{"compound": "AlF on Ir(100)", "system": "lateral cell area: 1.19 nm²", "method": "RPBE//rev-vdW-DF2", "remark": "not checked against measurements", "average E_ads at 13.4 adsorbates/nm², negative for exothermic adsorption [eV]": -3.17}